Calculated properties

| Formula | Space group | Case | Functional | Nearest-neighbour Ti–Si distance, charge state +2 [Å] |
|---|---|---|---|---|
| tetragonal ordered Ge0.25Si0.75 | #115 | Ti_i defect, alloy with ordered site occupancies | HSE06 | 2.50 |